DFT results

Calculations on Th₂N₂Se (P3̄m1, #164) with DFT-r2SCAN yield a cell volume per atom of 20.3 Å^3/atom. Calculations on CTAS (Ca₃Al₃TaSi₂O₁₄) with DFT-r2SCAN yield a cell volume per atom of 11.9 Å^3/atom. Calculations on Zn2CrN3 (Cmc21) with DFT-r2SCAN yield a cell volume per atom of 11.3 Å^3/atom. Calculations on Sr₃V₂O₃S₄ (P6₃, #173) with DFT-r2SCAN yield a cell volume per atom of 19.9 Å^3/atom.